ReCu₃Cl₂F₆ [C2/m] / r2SCAN+rVV10 / cell volume per atom: 14.8 A^3/atom
VSrGe₃ [P6₃/mmc] / DFT (r2SCAN) / cell volume per atom: 19.7 A^3/atom
CoNi₃Se₂S₂ [Cmm2] / DFT (r2SCAN) / cell volume per atom: 17.5 A^3/atom
CdCeKSe₃ [Cmcm] / r2SCAN+rVV10 / cell volume per atom: 29.9 A^3/atom
Al₄ZnTi₄ [I4/mmm] / DFT (r2SCAN) / cell volume per atom: 15.9 A^3/atom
C14H14ClNO2S [P-1] / r2SCAN+rVV10 / cell volume per atom: 9.7 A^3/atom
In₂Zn₃Ba₂ [C2/m] / DFT (r2SCAN) / cell volume per atom: 29.7 A^3/atom
Pt₂NiY [P4/mmm] / DFT (r2SCAN) / cell volume per atom: 16.3 A^3/atom